Computed values

compound; space group; system; theory; E_vac − E_VBM [eV]
zinc tungstate; P2₁/c; (010) surface plane, d_slab = 11.7 Å; HISS; 9.18